Simulation summary

InAl₄BiSb₄ (space group #8) by r2SCAN-L -> directional harmonic mean hole mass ⟨1/m_h*⟩⁻¹ 0.151 m_e
Zn₂MnI₆ (space group #162) by HLE17 (remark: doubtful) -> directional harmonic mean hole mass ⟨1/m_h*⟩⁻¹ 0.990 m_e
Sc₂HfO₅ (space group #63) by DFT (r2SCAN) -> directional harmonic mean hole mass ⟨1/m_h*⟩⁻¹ 1.617 m_e
BaSr₂O₃ (space group #164) by PBEsol+D3(BJ) (remark: doubtful) -> directional harmonic mean hole mass ⟨1/m_h*⟩⁻¹ 1.086 m_e
MgSnTe2 (space group P3m1) by DFT (PBEsol) -> directional harmonic mean hole mass ⟨1/m_h*⟩⁻¹ 0.585 m_e, modulus of rigidity (Hill average) 11.50 GPa, VRH-averaged elastic modulus E 31.24 GPa, elastic tensor component C11 57.27 GPa, elastic tensor component C12 26.13 GPa
SrCuYS₃ (space group #63) by DFT (PBEsol) -> directional harmonic mean hole mass ⟨1/m_h*⟩⁻¹ 0.572 m_e
MgZn₂SeTeS (space group #8) by DFT (r2SCAN) (remark: doubtful) -> directional harmonic mean hole mass ⟨1/m_h*⟩⁻¹ 0.385 m_e
GaBAl4N6 (space group Cm) by vdW-DF3-opt2 -> directional harmonic mean hole mass ⟨1/m_h*⟩⁻¹ 0.642 m_e
MgTiRhGa (space group F-43m) by DFT (PBEsol) -> directional harmonic mean hole mass ⟨1/m_h*⟩⁻¹ 0.922 m_e, modulus of rigidity (Hill average) 52.97 GPa, VRH-averaged elastic modulus E 141.5 GPa, elastic tensor component C11 168.6 GPa, elastic tensor component C12 130.3 GPa
Cs₃SO₄H (space group #215) by DFT (PBEsol) -> directional harmonic mean hole mass ⟨1/m_h*⟩⁻¹ 0.518 m_e, modulus of rigidity (Hill average) 11.16 GPa, VRH-averaged elastic modulus E 28.47 GPa, elastic tensor component C11 37.41 GPa, elastic tensor component C12 13.00 GPa
HfSiC₂ (space group #26) by DFT (PBEsol) (remark: doubtful: the gap is so narrow that the bands may be inverted) -> directional harmonic mean hole mass ⟨1/m_h*⟩⁻¹ 0.443 m_e
AuZn₂AlTe₄ (space group #121) by optPBE-vdW -> directional harmonic mean hole mass ⟨1/m_h*⟩⁻¹ 0.145 m_e, modulus of rigidity (Hill average) 19.33 GPa, VRH-averaged elastic modulus E 50.64 GPa, elastic tensor component C11 60.94 GPa, elastic tensor component C12 35.83 GPa
NaAgN2O6 (space group R-3) by DFT (r2SCAN) (remark: doubtful) -> directional harmonic mean hole mass ⟨1/m_h*⟩⁻¹ 5.222 m_e
YLu₃Ni₄Sb₄ (space group #215) by DFT (r2SCAN) -> directional harmonic mean hole mass ⟨1/m_h*⟩⁻¹ 0.214 m_e, highest zone-center phonon frequency of the computed cell 215.2 cm-1, ΔE_mix vs. F4̄3m YNiSb and F4̄3m LuNiSb 2.510 meV per atom
LiGaSeS (space group #24) by DFT (r2SCAN) -> directional harmonic mean hole mass ⟨1/m_h*⟩⁻¹ 0.576 m_e, highest zone-center phonon frequency of the computed cell 360.7 cm-1, ΔE_mix vs. I4̄2d LiGaS₂ and I4̄2d LiGaSe₂ 5.065 meV per atom
Na₂GeN₂ (space group #139) by GAM (remark: doubtful) -> directional harmonic mean hole mass ⟨1/m_h*⟩⁻¹ 2.066 m_e